Simulation summary

At the binary-encounter-Bethe (BEB) theory on G0W0 levels//ωB97X-D3(BJ) level, gaseous C2H3 (name: vinyl radical) (remark: this method missed its lab check) shows a peak total electron-impact ionisation cross-section of 5.19 Å².